Calculated properties

We ran DFT-PBEsol on orthorhombic niobium boride (Nb5B6) [Cmmm, no. 65] and found that its calculated band gap is 0.00 eV.
We ran DFT-HSE06 on trigonal Sr2CN2H2 [P-3m1, no. 164] and found that its calculated band gap is 4.15 eV.
When trigonal lithium titanium niobium oxide (Li2Ti7Nb6O30) [P3, no. 143] (-3% uniaxial strain along [1-100]) is calculated with DFT (LDA), the calculated band gap is 2.44 eV.
We ran DFT-HSE06 on rhombohedral Ga2Al2BAs5 [R3m, no. 160] and found that its calculated band gap is 0.94 eV.
When cubic intermetallic CoAl2 [Fm-3m, no. 225] is calculated with DFT-HSE06, the calculated band gap is 0.00 eV.
When tetragonal Mg2SnGeP4 [I-4, no. 82] is calculated with GLLB-SC, the calculated band gap is 2.73 eV.
When SrGeH6 [Fm-3m] is calculated with DD-RSH-CAM, the calculated band gap is 3.69 eV.
When CuNiS2 [P63/mmc] is calculated with DFT-HSE06, the calculated band gap is 0.00 eV.
When orthorhombic lead cadmium tin telluride (PbCd2SnTe4) [Pmmm, no. 47] is calculated with DFT-PBEsol, the calculated band gap is 0.00 eV.
When tetragonal yttrium copper oxide (Y3CuO) [P4/mbm, no. 127] is calculated with r²SCAN+D3(BJ), the calculated band gap is 0.00 eV.
We ran DFT-PBEsol on tetragonal lanthanum tin oxide (La6Sn3O2) [I4/mmm, no. 139] (+0.8% biaxial strain in the (001) plane) and found that its calculated band gap is 0.00 eV.
When rhombohedral Nb2CS2 [R-3m, no. 166] (+1.6% uniaxial strain along [11-20]) is calculated with PBEsol+DMFT, the calculated band gap is 0.00 eV. When unstrained Nb2CS2 (MXene) is measured, the band gap is 0 eV (a metal, no gap).
We ran DFT-HSE06 on As3N5 [C2/c] and found that its calculated band gap is 3.44 eV.
We ran DFT-PBEsol on tetragonal hafnium iron platinum antimonide (Hf2FePtSb2) [I-42d, no. 122] (+1.2% biaxial strain in the (001) plane) and found that its calculated band gap is 1.11 eV.
We ran AM05 on cubic intermetallic MnFe7 [Im-3m, no. 229] and found that its calculated band gap is 0.00 eV.
When HfZr2Ru4Ge2Si2 [Immm] is calculated with DFT-HSE06, the calculated band gap is 0.00 eV.
We ran B3LYP on trigonal GeSi5 [P3m1, no. 156] and found that its calculated band gap is 1.60 eV.
We ran DFT-HSE06 on cubic lutetium indium nitride (Lu6In2N) [Fm-3m, no. 225] and found that its calculated band gap is 0.00 eV.
We ran AM05 on BaLi4Sb2 [C2/m] (on the lattice of BaIn4Sb2) and found that its calculated band gap is 0.00 eV.
We ran BEEF-vdW on Pb2CdSnS4 [R-3m] (on the lattice of Pb2CdSnSe4) and found that its calculated band gap is 0.78 eV.
We ran DFT-r2SCAN on tetragonal intermetallic Ta2WFe [P4/mmm, no. 123] (spins alternating (001) planes) and found that its calculated band gap is 0.00 eV.
We ran HSE12s on rhombohedral strontium zirconium oxide (SrZrO3) [R-3c, no. 167] and found that its calculated band gap is 5.54 eV.
We ran DFT-HSE06 on orthorhombic intermetallic CaPtAl2 [Cmcm, no. 63] (on the lattice of BaPtAl2) and found that its calculated band gap is 0.00 eV.
When hexagonal intermetallic ZrNi7 [P-6m2, no. 187] is calculated with SCAN+rVV10, the calculated band gap is 0.00 eV.